Calculated properties

We ran PBEsol on rescaled r2SCAN geometries on an extra N atom in amorphous MoN (in one cell, at the most stable site, with nearby atoms Mo 1.92, Mo 1.93, Mo 2.26 Å away, without zero-point energy) (remark: not checked against measurements; a most stable site has a host atom moved to another place, and a lower one may have been missed; a learned potential made the glass) and found that its solution energy at the most stable site (per atom, from N2 gas) is -0.94 eV.
We ran r2SCAN meta-GGA on Cu diffusion within the Σ5 symmetric tilt grain boundary with (310) boundary plane and [001] tilt axis in fcc Au (remark: this method missed its lab check) and found that its migration barrier of the pair of substitutional Cu and a vacancy on Au sites (along [001]) is 0.47 eV, its migration barrier of the Cu interstitial or interstitialcy (along [001]) is 0.30 eV and its migration barrier of the Cu interstitial or interstitialcy (along [1-30]) is 0.65 eV.